Simulation summary

Within SevenNet-0 (machine-learned potential), Cu3IrMg2 (space group R-3m) is found to have a frequency of the lowest Γ-point optical mode (negative values denote imaginary frequencies) of 70.83 cm-1.

OSc3Zn (space group Pm-3m) was studied in r²SCAN, where its electron-phonon coupling constant λ equals 0.205 and its electron mean free path λ (300 K) equals 9.242 nm.

Within LDA, PdRh2 (space group I4/mmm) is found to have a product of resistivity and electron mean free path in the ab plane of 3.594 10⁻¹⁶ Ω m² and a ρλ product along [001] of 4.575 10⁻¹⁶ Ω m².

Cs2F6LuNa (space group Fm-3m) was studied in r²SCAN (remark: without LO-TO splitting), where its maximum zone-center phonon frequency (no LO-TO splitting) equals 479 cm-1.